When V$_3$Fe$_4$ (No. 139) is calculated with GGA-PBEsol (remark: doubtful), the formation energy is -0.15 eV/atom.